DFT-PBEsol run on ordered Ba₁.₅Ca₀.₅IrAgN (space group Fmmm, no. 69) finished: formation energy per atom = -0.48 eV/atom
DFT (LDA) run on SnSi₂P₃ (space group P1, no. 1) (remark: doubtful: it includes the strain energy of another functional's geometry) finished: formation energy per atom = -0.04 eV/atom